Simulation summary

orthorhombic antimony trifluoride (Ama2), external pressure of 0.5 GPa
functional: DD-RSH-CAM
computed minimum vertical band gap: 8.025 eV

monoclinic Ba2 Cl2 Mg1 O2 (C2/m)
functional: M05
computed minimum vertical band gap: 6.541 eV

rhombohedral Bi2 Ca1 O6 Zr1 (R3), external pressure of 3 GPa
functional: HSE06
computed minimum vertical band gap: 4.379 eV

tetragonal As4 Be1 Cd1 Ge2 (I$\bar{4}$)
functional: DSH+SOC
computed minimum vertical band gap: 1.045 eV

Cd2SeTe (P3m1)
functional: HSE06
computed minimum vertical band gap: 0.996 eV

InGa3Te3Se (P3m1)
functional: DSH
computed minimum vertical band gap: 1.562 eV

monoclinic Br3 Cl1 Cs1 In1 Rb2 (Pm), biaxially strained by -1.6% in the (001) plane
functional: LDA
computed minimum vertical band gap: 3.171 eV

Bi3SbO2Se4 (Cm)
functional: r²SCAN
computed minimum vertical band gap: 1.499 eV